With DFT (r2SCAN), we obtain for monoclinic AuCuSi2 (P2/m) a reflectance at a wavelength of 450 nm of 49 %, a reflectance at a wavelength of 550 nm of 44 %, a reflectance at a wavelength of 633 nm of 44 % and a reflectance at a wavelength of 650 nm of 44 %.
With DFT (r2SCAN), we obtain for orthorhombic Bi2Pt2Mg5 (Cmce) a reflectance at a wavelength of 450 nm of 70 %, a reflectance at a wavelength of 550 nm of 69 %, a reflectance at a wavelength of 633 nm of 63 % and a reflectance at a wavelength of 650 nm of 64 %.
With DFT (r2SCAN), we obtain for orthorhombic Ga6ZrSc5 (Cmmm) a reflectance at a wavelength of 450 nm of 54 %, a reflectance at a wavelength of 550 nm of 58 %, a reflectance at a wavelength of 633 nm of 60 % and a reflectance at a wavelength of 650 nm of 60 %.
Calculations on Y3Pd2Si4 (C2/m) with DFT (r2SCAN) yield a reflectance at a wavelength of 450 nm of 35 %, a reflectance at a wavelength of 550 nm of 47 %, a reflectance at a wavelength of 633 nm of 54 % and a reflectance at a wavelength of 650 nm of 54 %.
Calculations on tetragonal Al2RhFe (I4/mmm) with DFT (r2SCAN) yield a reflectance at a wavelength of 450 nm of 44 %, a reflectance at a wavelength of 550 nm of 56 %, a reflectance at a wavelength of 633 nm of 59 % and a reflectance at a wavelength of 650 nm of 60 %.
Calculations on tetragonal IrNi2Mo (I-4m2) with DFT (r2SCAN) yield a reflectance at a wavelength of 450 nm of 66 %, a reflectance at a wavelength of 550 nm of 63 %, a reflectance at a wavelength of 633 nm of 61 % and a reflectance at a wavelength of 650 nm of 62 %.
Calculations on monoclinic PtCo2Se6 (C2/m) with r2SCAN+rVV10 yield a reflectance at a wavelength of 450 nm of 44 %, a reflectance at a wavelength of 550 nm of 45 %, a reflectance at a wavelength of 633 nm of 43 % and a reflectance at a wavelength of 650 nm of 43 %.
With DFT (r2SCAN), we obtain for hexagonal Ga4Nb5 (P6_3/mcm) a reflectance at a wavelength of 450 nm of 50 %, a reflectance at a wavelength of 550 nm of 51 %, a reflectance at a wavelength of 633 nm of 56 % and a reflectance at a wavelength of 650 nm of 57 %.
Calculations on orthorhombic TiScGe4 (Amm2) with DFT (r2SCAN) yield a reflectance at a wavelength of 450 nm of 55 %, a reflectance at a wavelength of 550 nm of 56 %, a reflectance at a wavelength of 633 nm of 55 % and a reflectance at a wavelength of 650 nm of 56 %.
With DFT (r2SCAN), we obtain for La2Zn3In5 (Ibam) a reflectance at a wavelength of 450 nm of 61 %, a reflectance at a wavelength of 550 nm of 59 %, a reflectance at a wavelength of 633 nm of 60 % and a reflectance at a wavelength of 650 nm of 60 %.
Calculations on hexagonal Sn3RhNi2La3 (P-62m) with DFT (r2SCAN) yield a reflectance at a wavelength of 450 nm of 54 %, a reflectance at a wavelength of 550 nm of 51 %, a reflectance at a wavelength of 633 nm of 54 % and a reflectance at a wavelength of 650 nm of 54 %.
Calculations on monoclinic Pd2Mg3Ba2 (C2/m) with DFT (r2SCAN) yield a reflectance at a wavelength of 450 nm of 49 %, a reflectance at a wavelength of 550 nm of 54 %, a reflectance at a wavelength of 633 nm of 62 % and a reflectance at a wavelength of 650 nm of 63 %.